At the optB88-vdW//rev-vdW-DF2 level, SiF2N(CH3)2 on Si-terminated h-MoSi2(10-11) (remark: the same calculation in rev-vdW-DF2 missed its lab check) shows a formation energy referenced to gas-phase CH4, NH3, SiH4, HF and H2 of -2.63 eV.
According to r2SCAN+rVV10//rev-vdW-DF2, Al(CH3CH(CH2)CH3)I on the Al-terminated Al3Ta(110) surface (remark: the same calculation in rev-vdW-DF2 missed its lab check) has an E_form using solid Al and CH4, HI and H2 gases as references of 0.52 eV.
According to rev-vdW-DF2, RhCl2 adsorbed on Rh(211) (remark: this method missed its lab check) has a formation energy with Rh(s), HCl(g) and H2(g) as reference states of -2.42 eV.
According to rev-vdW-DF2, CH surface species on a Mo3Si(110) slab with silicon termination (remark: this method missed its lab check) has an energy of formation from CH4(g) and H2(g) of 1.29 eV.
According to rev-vdW-DF2, atomic Mo adsorbed on Mo(321) precovered with 16.2 Si per nm² (1.11 nm² cell) (remark: this method missed its lab check on clean surfaces; the surface itself rearranges; the layer rearranges into a higher form than its reference, and a lower one may exist) has a formation energy with solid elemental Mo as reference of 0.16 eV and a change in adsorbate binding energy from the clean surface (positive = weakened, negative = strengthened) of -0.36 eV.
At the RPBE//rev-vdW-DF2 level, CH2C(CH2)NCH surface species on a CoSi2(111) slab with silicon termination (remark: the same calculation in rev-vdW-DF2 missed its lab check) shows a formation energy taking CH4(g), NH3(g) and H2(g) as reference states of 6.40 eV.
At the HSE06 level, interstitial F in amorphous In2O3 (at a site where it rests at charge -1 as a fluoride ion, with F bonded to In at 2.23 Å, In at 2.40 Å, In at 2.41 Å, In at 2.58 Å, Fermi level at the conduction band minimum, against ½F2) (remark: a learned potential made the glass; not checked against measurements; one site in one model) shows a formation energy of the defect in the -1 charge state of -3.30 eV.
At the HISS level, Si on Ga's site near the interface of Si3N4 on the polar faces of GaN (5.9 Å into the GaN from interface 1, the Ga face, (0001), of GaN against Si3N4, at a site bonded to 4 N, Fermi level at the VBM of GaN, against Si and α-Ga) (remark: one site in one model; a hybrid's energy for a metal is a doubtful reference; not checked against measurements) shows a formation energy, charge state +1 of -3.70 eV.